Computed values

BiGa<sub>2</sub>BO<sub>6</sub> (C2/c) by DFT (r2SCAN) -> average Bader charge of Bi 2.07 e, average Bader charge of Ga 1.96 e, average Bader charge of B 2.45 e, average Bader charge of O -1.41 e
Cs<sub>2</sub>TlMg<sub>2</sub>F<sub>7</sub> (I4/mmm) by DFT (r2SCAN) -> average Bader charge of Cs 0.90 e, average Bader charge of Tl 0.87 e, average Bader charge of Mg 1.80 e, average Bader charge of F -0.89 e
Y<sub>12</sub>Co<sub>5</sub>In (Immm) by DFT (r2SCAN) -> average Bader charge of Co -2.05 e, average Bader charge of In -2.47 e
half-Heusler ScAuSn (F-43m) by DFT (r2SCAN) -> average Bader charge of Sc 1.64 e, average Bader charge of Au -1.66 e, average Bader charge of Sn 0.01 e
Zr<sub>2</sub>Ti<sub>5</sub>Co<sub>2</sub>Zn (P4/mbm) by DFT (r2SCAN) -> average Bader charge of Zr 0.59 e, average Bader charge of Ti 0.92 e, average Bader charge of Co -2.15 e, average Bader charge of Zn -1.49 e
Y(SH)S (P2<sub>1</sub>/m) by DFT (r2SCAN) -> average Bader charge of Y 2.06 e, average Bader charge of H 0.00 e, average Bader charge of S -1.03 e
SrAg2Sn2 (P4/nmm) by DFT (r2SCAN) -> average Bader charge of Sr 1.43 e, average Bader charge of Ag -0.54 e, average Bader charge of Sn -0.17 e
Ra2OI2 (Ibam) by r²SCAN+rVV10 -> average Bader charge of Ra 1.54 e, average Bader charge of O -1.48 e, average Bader charge of I -0.80 e
BaFeSi<sub>3</sub> (I4mm) by DFT (r2SCAN) -> average Bader charge of Ba 1.17 e, average Bader charge of Fe -0.10 e, average Bader charge of Si -0.36 e
LaRhZnIn<sub>3</sub> (Pmma) by DFT (r2SCAN) -> average Bader charge of La 1.39 e, average Bader charge of Rh -1.08 e, average Bader charge of Zn 0.08 e, average Bader charge of In -0.13 e
Sc<sub>4</sub>SbAsTe<sub>2</sub> (P2/m) by DFT (r2SCAN) -> average Bader charge of Sc 1.59 e, average Bader charge of Sb -1.71 e, average Bader charge of As -1.92 e, average Bader charge of Te -1.36 e
NaCuZrTe<sub>3</sub> (Pnma) by r²SCAN+rVV10 -> average Bader charge of Na 0.86 e, average Bader charge of Cu 0.14 e, average Bader charge of Zr 1.79 e, average Bader charge of Te -0.93 e
Ca2GaSbSe5 (Cmc21) by r²SCAN+rVV10 -> average Bader charge of Ca 1.53 e, average Bader charge of Ga 1.02 e, average Bader charge of Sb 1.05 e, average Bader charge of Se -1.03 e
FeSbO<sub>2</sub> (R-3m) by r²SCAN+U -> average Bader charge of Fe 1.78 e, average Bader charge of Sb 0.85 e, average Bader charge of O -1.31 e
CaPt<sub>3</sub>In<sub>2</sub> (P6/mmm) by DFT (r2SCAN) -> average Bader charge of Ca 1.48 e, average Bader charge of Pt -0.88 e, average Bader charge of In 0.57 e
Pt<sub>3</sub>Te<sub>8</sub> (R-3) by r²SCAN+rVV10 -> average Bader charge of Pt -0.46 e, average Bader charge of Te 0.17 e